- O-vacancy defect near the interface between SiO2 and GaN(1-100), within a-SiO2, 1.5 Å beyond interface 1, first shell of 2 Si: hybrid DFT (HSE06) (remark: one site in one model; a metastable level; a nearby site is lower; a lower state of another sort isn't counted; this method missed its lab check; includes rebonding) vertical trap level above EV of GaN, charge state +1 → 0 3.22 eV, lattice relaxation energy following the vertical +1 → 0 transition 2.21 eV, vertical trap level above EV of GaN, charge state 0 → +1 -0.08 eV, lattice relaxation energy following the vertical 0 → +1 transition 1.09 eV, configuration coordinate displacement ΔQ for the +1/0 transition 8.5 amu^½ Å